Simulation summary

According to r2SCAN+rVV10 shifted to the HSE06 gap, LuRbS2 (R-3m) has a static refractive index n(0) of 2.17, an electronic dielectric constant of 4.69, a refractive index at 589 nm of 2.26, a long-wavelength refractive-index anisotropy of 0.076, a birefringence at a wavelength of 589 nm of 0.095 and an Abbe value of 18.
At the r2SCAN+rVV10 shifted to the HSE06 gap level, CdNa3SbSe4 (P2_1/c) shows a static refractive index n(0) of 2.47, an electronic dielectric constant of 6.10, a refractive index at 589 nm of 2.72, a long-wavelength refractive-index anisotropy of 0.208, a birefringence at a wavelength of 589 nm of 0.310 and an Abbe value of 6.1.
At the r2SCAN shifted to the HSE06 gap level, F6PdPt (R-3) shows a static refractive index n(0) of 1.90, an electronic dielectric constant of 3.59, a refractive index at 589 nm of 1.97, a long-wavelength refractive-index anisotropy of 0.054, a birefringence at a wavelength of 589 nm of 0.066 and an Abbe value of 16.
According to r2SCAN shifted to the HSE06 gap, K4CuV5O15Cl (P4) has a static refractive index n(0) of 1.87, an electronic dielectric constant of 3.51, a refractive index at 589 nm of 1.93, a long-wavelength refractive-index anisotropy of 0.019, a birefringence at a wavelength of 589 nm of 0.042 and a photon energy at which the direct absorption coefficient reaches 1 μm⁻¹ of 3.53 eV.